Calculated properties

* Al4AsP3Si4 in Cm: PBEsol B0 85 GPa
* ZnSiSb2 in I-42d: PBEsol B0 57 GPa
* PbSc3 in P63/mmc: PBEsol B0 68 GPa
* V2BC in Amm2: PBEsol B0 319 GPa